rhombohedral ordered CdSe0.2Te0.8 [R3m, rhombohedral]
functional: PET-OMat-S (machine-learned potential)
elastic stiffness c44: 11.76 GPa
Poisson's ratio from the Hill-averaged bulk and shear moduli: 0.333
speed of sound (longitudinal, polycrystalline): 3.147 km s⁻¹
transverse elastic wave velocity in the polycrystal: 1.574 km s⁻¹
elastic-constant Debye temperature T_D: 160.7 K

LaTiRh2Zn [I-4m2], on the lattice of LaTiPt2Zn
functional: r2SCAN
mean nearest-neighbour distance: 2.706 Å
⟨d_NN⟩ (Rh site, 5-fold coordination): 2.628 Å

triclinic ordered LiTa0.5Nb0.5O3 [P1, triclinic]
functional: PBEsol
K_0: 75 GPa

rhombohedral ordered Cd0.5Zn0.5Se0.25Te0.75 [R3m, rhombohedral]
functional: PET-OMAD-S (machine-learned potential)
G_H: 17.82 GPa
Young's modulus (Voigt–Reuss–Hill average): 47.40 GPa
elastic stiffness c11: 74.08 GPa
elastic stiffness c12: 33.54 GPa
elastic stiffness c13: 29.92 GPa
elastic stiffness c33: 82.74 GPa

Mg2SnPbPAs3 [P1]
functional: HSE06
mean atomic volume: 27.7 Å³ per atom

tetragonal Al1 Mo1 Sb1 [I4mm, tetragonal]
functional: TM
N(E) within ~0.2 eV of E_F: 0.111 states/eV per atom

triclinic Sb2 Ta1 [P-1, triclinic]
functional: SOGGA
N(E) within ~0.4 eV of E_F: 0.211 states/eV per atom

hexagonal Mo1 Se4 V1 [P-6m2, hexagonal]
functional: r2SCAN+rVV10
lowest optical phonon frequency at Γ (imaginary shown as negative): 24.31 cm^-1

Ba2OsBiO6 [R-3], +1.5% uniaxial strain along [1-100], other dimensions held
functional: PBEsol
remark: not the ground state
magnetic moment: 0.30 Bohr magnetons per atom

Zn3Ge5 [R-3m]
functional: r2SCAN
remark: doubtful
N(E) within ~0.2 eV of E_F: 0.323 states/eV per atom

tetragonal As2 Lu1 O8 Sc1 [I-4m2, tetragonal], +4.5% shear strain between [001] and [100]
functional: r2SCAN
lowest optical phonon frequency at Γ (imaginary shown as negative): 90.04 cm^-1
one-third of the trace of the high-frequency dielectric tensor: 3.645
mean long-wavelength refractive index: 1.909

monoclinic ordered BeZnTe0.5Se1.5 [C2, monoclinic]
functional: HSE06
calculated bandgap energy: 2.94 eV